Ta(CH3)2(NH2)Cl2 adsorbed on the N-terminated (10-11) surface of ε-TaN | rev-vdW-DF2 (remark: a bond is so stretched that an adsorbate may be little more than its pieces; some starts fell apart, so it may be short-lived) | shortest bond from adsorbate Ta to surface N: 2.01 Å